First-principles data

tetragonal LiYO$_2$ (P4/nmm) was studied in r²SCAN, where its incompressibility equals 122 GPa. orthorhombic Ca$_4$N$_2$S (Cmcm) was studied in HSE06, where its computed minimum direct band gap equals 2.06 eV. Within HSE06, K2RuO4 (Pnma) is found to have a computed bandgap of 2.63 eV. tetragonal SrGeN (P4/nmm) was studied in r²SCAN, where its shear modulus of elasticity equals 28 GPa and its Young's modulus of elasticity equals 74 GPa. schafarzikite-type NiSb$_2$O$_4$ was studied in derived from the RPA on the spins' coupling (on r²SCAN+U's orbitals) (remark: too small to rank the orders), where its E$_{FM}$ − E$_{AFM}$ for the lowest antiparallel configuration (RPA) equals 4.7 meV per magnetic atom. Within HSE06, cubic double perovskite Sr$_2$AlTaO$_6$ is found to have a computed minimum direct band gap of 5.23 eV and a computed energy gap including spin-orbit interaction of 5.13 eV. The (001) face of tetragonal CaIF (P4/nmm) was studied in r²SCAN, where its E$_{vac}$ − E$_{VBM}$ equals 6.77 eV. orthorhombic Sm$_2$WN$_4$ (Fddd) was studied in G0W0@r²SCAN (remark: 4f levels left out), where its computed E$_g$,dir − E$_g$ (G0W0, no excitonic effects) equals 0.06 eV.